First-principles data

- Co4MnS8 in F-43m: r2SCAN ρ_calc 4.23 g/cm³, energy above the lowest-energy combination of other phases 60 meV atom⁻¹, atomisation energy per atom 4.04 eV atom⁻¹, Fermi-level density of states 0.21 per eV per atom
- Y2Co3Al9 in Cmcm: r2SCAN ρ_calc 4.57 g/cm³, energy above the lowest-energy combination of other phases -5 meV atom⁻¹, atomisation energy per atom 4.44 eV atom⁻¹, Fermi-level density of states 0.41 per eV per atom